{"formula": "otherwise H-covered Si(001)-2×1", "case": "reaction H2O(g) → OH* + H* (dissociative adsorption) at the two atoms of one dimer (bare Ge and bare Ge), 2.36 nm² cell", "xc": "transition-state theory on ωB97M-V//r²SCAN+rVV10", "remark": "r2SCAN+rVV10 missed its lab check on barriers", "log10 k (s⁻¹) for barrier crossing from the adsorbed state, 800 °C": 8.5, "log10 k (s⁻¹) for barrier crossing from the adsorbed state, 1000 °C": 9.0}
{"formula": "(2×1)-reconstructed Si(100) carrying one H on every dimer atom", "case": "etch step (*Si)2(*SiH)SiF + HF(g) + HF(g) → (*Si)(*SiH)SiF2 + *SiH + HF(g) (HF breaking the Si-Si back bond, with a second HF as the proton's relay), cell area 1.18 nm²", "xc": "transition-state theory on rev-vdW-DF2//r²SCAN+rVV10", "remark": "r2SCAN+rVV10 missed its lab check on barriers", "log10 k (k in s⁻¹) at 25 °C, starting from the adsorbed state": -6.4, "log10 k (k in s⁻¹) at 250 °C, starting from the adsorbed state": 1.5, "log10 k (k in s⁻¹) at 600 °C, starting from the adsorbed state": 5.8}
{"formula": "hydroxylated α-cristobalite SiO2(101) with 4.9 single silanols per nm²", "case": "reaction O-MoCl4* + iPrOH → O-MoCl3(OiPr)* + HCl (co-reactant's ligand exchange; following O-H* + MoCl5 → O-MoCl4* + HCl; the grafted Mo is bonded to one O of the surface), surface supercell of 1.63 nm²", "xc": "transition-state theory on HSE06-D3(BJ)//r²SCAN+rVV10", "remark": "r2SCAN+rVV10 missed its lab check on barriers; the products lie above the transition state", "log10 k (s⁻¹) for barrier crossing from the adsorbed state, 100 °C": 2.3, "log10 k (s⁻¹) for barrier crossing from the adsorbed state, 200 °C": 4.4, "log10 k (s⁻¹) for barrier crossing from the adsorbed state, 300 °C": 5.8, "log10 k (s⁻¹) for barrier crossing from the adsorbed state, 400 °C": 6.7}